DFT results

rVV10 predicts that YZnSbS (R-3m) (remark: without LO-TO splitting) has a highest optical phonon frequency at Γ of 280 cm^-1.
DFT-PBEsol predicts that La2AgGa3 (P3m1) (remark: without LO-TO splitting) has a highest optical phonon frequency at Γ of 187 cm^-1.